We ran PBEsol ΔSCF on r²SCAN+rVV10 geometries on a surface Mo atom (bonded to 10 Mo, and to N and Mo of the adsorbate; 0.1 Å above the adsorbate-free surface's top heavy atom; one of 2 alike) beside intact adsorbed Mo(NtBu)2(NMe2)2 on adsorbate-free Mo (110) facet (0.65 nm⁻² coverage) (remark: its lab check passed, but had no case like this; at best metastable, as a reacted form is lower) and found that its Mo 3d5/2 core-level binding energy relative to E_F (calibrated against one experimental peak) is 227.76 eV and its E_B(Mo 3d5/2) − E_B(substrate Mo 3d5/2) is -0.14 eV.